With r2SCAN, we obtain for Rb3Ag2CeF9 (P-3m1) an electron density of states mass of 39 m_e, an effective density of conduction states at 300 K of 6.1e+21 per cm³, a distance to the next conduction band of 0.28 eV, a hole mass of 26 m_e, a hole density of states mass of 15 m_e and an effective density of valence states at 300 K of 1.5e+21 per cm³.
Calculations on Pb2CaRa3O6 (P-3m1) with r2SCAN yield a volume of 20.6 Å³/atom.
With r2SCAN, we obtain for EuCoGe3 (I4mm) an elastic constant (C11) of 166 GPa, an elastic constant (C12) of 52.3 GPa, an elastic constant (C13) of 62.3 GPa, an elastic constant (C33) of 169 GPa, an elastic constant (C44) of 46.8 GPa and an elastic constant (C66) of 57.4 GPa.
With r2SCAN, we obtain for SrLu2S4 (Pnma) a nearest neighbours (Lu–S) of 2.64 Å and a nearest neighbours (Sr–S) of 3.06 Å.